According to hybrid DFT (HSE06), the (11-20) surface of η-Ti3N2 in R-3m (6.0 Å film) has a calculated band gap of 0.0 eV.